With r²SCAN, we obtain for CoPtRuSi<sub>6</sub> (I4mm) (remark: doubtful: it includes the strain energy of another functional's geometry) a ΔH<sub>f</sub> of -0.38 eV/atom.

Calculations on NbTe<sub>4</sub> (P4/mcc) with r²SCAN (remark: doubtful: it includes the strain energy of another functional's geometry) yield a ΔH<sub>f</sub> of -0.36 eV/atom.

With LDA, we obtain for CuHfTiP3 (Pmm2) a ΔH<sub>f</sub> of -0.81 eV/atom.

Calculations on MoTe<sub>4</sub>Zr (P2/m) with rVV10 yield a ΔH<sub>f</sub> of -0.38 eV/atom.